Calculated properties

| Formula | Method | Remark | 0 K thermochemical threshold energy [eV] |
|---|---|---|---|
| gas-phase dissociative electron attachment e⁻ + InCl2(OSiMe3) → InCl(OSiMe3)⁻ + Cl | ωB97M-V//ωB97X-D3(BJ) | not checked against measurements | 0.54 |
| electron-attachment-induced NH$_{2}$ loss from gas-phase AlF(NH$_{2}$)$_{2}$ giving AlF(NH$_{2}$)⁻ | ωB97M-V//ωB97X-D3(BJ) | not checked against measurements | 3.15 |
| dipolar dissociation (DD) channel e⁻ + WFCl → F⁻ + [WCl]⁺ + e⁻ (gas phase) | CCSD(T)//ωB97X-D3(BJ) | not checked against measurements; a ground state's spin is unsure | 10.59 |
| gas-phase dissociative ionization e⁻ + Mo(NtBu)2Br → Mo(NtBu)Br + NtBu⁺ (rearranged) + 2 e⁻ | r2SCAN-D4//ωB97X-D3(BJ) | not checked against measurements | 10.33 |
| the gas-phase dissociative electron attachment e⁻ + ClCO → CCl⁻ + O | PBE0-D3(BJ)//ωB97X-D3(BJ) | not checked against measurements | 6.02 |
| electron-attachment-induced fragmentation of vapor-phase IrOCl$_{3}$ into IrOCl$_{2}$⁻ and neutral Cl | r2SCAN-D4//ωB97X-D3(BJ) | not checked against measurements | -0.39 |
| gas-phase dissociative electron attachment e⁻ + SnH3(tBu) → SnH2(tBu) + H⁻ | B2GP-PLYP-D3(BJ)//ωB97X-D3(BJ) | not checked against measurements | 2.61 |
| dissociative electron ionisation of an isolated NCl molecule into N⁺, neutral Cl and 2 outgoing electrons | r2SCAN-D4//ωB97X-D3(BJ) | not checked against measurements | 17.82 |